First-principles data

TPSS gives a thin (10-10)-oriented layer of gallium nitride (GaN) (thickness ≈ 8 Å) an electron affinity (EA) of 3.91 eV.

WC gives the (0001) facet of rhombohedral indium sulfide (In2S3) in R-3c (11.6 Å slab) an electron affinity (EA) of 5.87 eV.

GGA-PBE predicts that the (0001) facet of beta-Ge3N4 in P6_3/m (7.8 Å slab) has an electron affinity (EA) of 5.23 eV.

GGA-PBE gives the (0 1 0) facet of orthorhombic ordered Sn0.5Ge0.5O2 in Cmmm (13.3 Å slab) an electron affinity (EA) of 6.62 eV.

GGA-PBEsol predicts that the (0 1 0) facet of monoclinic lead tin sulfide (Pb3Sn2S5) in C2/m (4.2 Å slab) has an electron affinity (EA) of 3.29 eV.

GGA-PBEsol predicts that the (11-20) facet of rhombohedral CdBeSSe in R3m (7.7 Å slab) has an electron affinity (EA) of 3.80 eV.

GGA-PBEsol predicts that the (11-20) surface of ScZnAlO4 in R3m (8.1 Å film) has an electron affinity (EA) of 2.47 eV.

GGA-PBEsol predicts that an ultrathin sheet of molybdenum telluride (MoTe2) has an electron affinity (EA) of 3.74 eV.